Calculated properties

- AlCl3 on fluorinated anatase TiO2(101) (5.2 terminal and 5.2 bridging F per nm²), intact molecule, surface coverage 0.86 nm^-2: r2SCAN+rVV10 slab deformation energy 0.35 eV, deformation energy of the adsorbate 0.26 eV, interaction energy (E_int) of the distorted fragments, adsorbate and surface -1.61 eV, nonlocal dispersion contribution to the adsorption energy -0.30 eV, ΔZPVE upon adsorption 0.03 eV, ω_max of the adsorbate (harmonic) 585 1/cm
- CF2 on clean monoclinic ZrO2(-111), intact molecule, surface coverage 0.75 nm^-2: r2SCAN+rVV10 (remark: partly dissociated, with a bond stretched by over 18%; at best metastable, as a reacted form is lower in r2SCAN+rVV10; a bond of the surface opens) slab deformation energy 1.18 eV, deformation energy of the adsorbate 0.74 eV, interaction energy (E_int) of the distorted fragments, adsorbate and surface -4.05 eV, nonlocal dispersion contribution to the adsorption energy -0.21 eV, ΔZPVE upon adsorption 0.09 eV, ω_max of the adsorbate (harmonic) 1158 1/cm